First-principles data

Q: What does r²SCAN+rVV10 give for Cl12 Na2 Sr5 (No. 12)?
A: The formation energy is -2.71 eV per atom.

Task: estimate the r²SCAN result for Ag4 P2 S7 (No. 15).
Answer: elastic constant (C44) 11.2 GPa, elastic constant (C55) 11.8 GPa, elastic constant (C66) 16.9 GPa, elastic constant (C15) -5.7 GPa, elastic constant (C25) -6.6 GPa and elastic constant (C35) -2.7 GPa

Q: What does r²SCAN give for Au1 Fe2 Mn1 N1 (No. 123) (remark: metallic, and in good metals electrons carry most of the heat)?
A: The bulk over shear modulus is 3.25, the longitudinal sound speed is 5.02 km/s, the transverse sound speed is 2.34 km/s, the mean sound speed is 2.64 km/s, the Debye temperature is 342 K and the minimum lattice thermal conductivity is 1.0 W/(m K).

Task: estimate the r²SCAN result for Pd4 Sn1 Ti1 (No. 12).
Answer: volume 15.8 Å³ per atom